| Compound | Symmetry | Method | Result |
|---|---|---|---|
| SrCaSi | Pnma, no. 62 | r²SCAN | NN Ca–Si separation 3.04 Å; NN Sr–Si separation 3.27 Å |
| MgAl2Ge2 | P-3m1, no. 164 | r²SCAN | NN Al–Ge separation 2.51 Å; NN Mg–Ge separation 2.88 Å |